r2SCAN on r2SCAN+rVV10 geometries gives a surface O atom (bonded to H and Al, and to B of the adsorbate; 0.1 Å below the adsorbate-free surface's top heavy atom) beside intact adsorbed BCl3 on amorphous Al2O3 with 7.2 OH per nm² (coverage 0.90 per nm²) (remark: one small patch, and a learned potential made the glass; the surface is metastable, as it has a lower form; a bond of the surface opens) an O Bader charge (ground state) of -1.59 e and a Bader atomic charge q(O) in the core-hole final state, hole charge counted of -0.98 e.
r2SCAN on r2SCAN+rVV10 geometries gives a surface O atom (bonded to H and Si, and to Zr of the adsorbate; donating an H bond to O; 0.1 Å below the adsorbate-free surface's top heavy atom) beside intact adsorbed ZrCl4 on α-cristobalite SiO2(101) with 4.9 single silanols per nm² (coverage 0.61 per nm²) an O Bader charge (ground state) of -1.49 e and a Bader atomic charge q(O) in the core-hole final state, hole charge counted of -0.94 e.
r2SCAN meta-GGA predicts that substitutional hafnium on the indium site (Hf_In) in IGZO (InGaZnO4) in P2/m, No. 10 (Ga and Zn ordered in rows, charge +1, on the In site with 6 O at 2.17 to 2.23 Å, atom: O with 2 Ga at 1.86 to 2.06 Å and 2 Zn at 2.04 Å, 5.0 Å from the defect) has a net Bader charge on O in the ground state of -1.30 e and an O Bader charge variation ΔQ with respect to the perfect lattice of 0.00 e.
r2SCAN on r2SCAN+rVV10 geometries predicts that a surface O atom (bonded to 2 Hf, and to Si of the adsorbate; 0.5 Å below the adsorbate-free surface's top heavy atom) beside reacted Si2Cl6 (split into Cl5Si2 (on Hf and O) and Cl (on Hf)) on monoclinic HfO2(-111) hydroxylated to 2.3 bridged and 2.3 terminal OH groups/nm² (coverage 0.76 per nm²) (remark: other products may be lower) has an O Bader charge (ground state) of -1.50 e and a Bader atomic charge q(O) in the core-hole final state, hole charge counted of -0.89 e.
r2SCAN meta-GGA predicts that a defect pair of a zirconium vacancy defect and substitutional fluorine on the oxygen site (v_Zr–F_O) in monoclinic zirconia (charge -3, on the O site with 3 Zr at 2.05 to 2.16 Å) has an O Bader charge (one atom, 3.2 Å from the defect center) of -1.31 e, a Zr Bader charge (one atom, 3.2 Å from the defect center) of 2.63 e, an O Bader charge (one atom, 3.3 Å from the defect center) of -1.37 e, an O Bader charge (one atom, 3.4 Å from the defect center) of -1.36 e, a Zr Bader charge (one atom, 3.4 Å from the defect center) of 2.62 e and a 2-atom average of the O net atomic charge (Bader) at 3.5 Å from the defect center of -1.29 e.
r2SCAN on r2SCAN+rVV10 geometries predicts that an O atom (in HO4Ru; bonded to H and Ru) of reacted RuO4 (turned into HO4Ru (with H from the slab, on Ru)) on (0001) surface of ruthenium with every fcc hollow occupied by one hydrogen atom (coverage 0.99 per nm²) (remark: other products may be lower) has an O Bader charge (ground state) of -0.97 e, a Bader atomic charge q(O) in the core-hole final state, hole charge counted of -0.71 e and a Bader electron gain ΔN of the adsorbate in response to core ionization (overestimates the transferred charge) of 0.72.